crystal  symmetry  functional  remark  energy relative to the composition-weighted average of Cu$_{2}$CdSnTe$_{4}$ and Cu$_{2}$HgSnTe$_{4}$ in their I$\bar{4}$2m forms [meV per atom]
Cu4CdHgSn2Te8  Amm2  HSE06  doubtful: it includes the strain energy of another functional's geometry  -0.069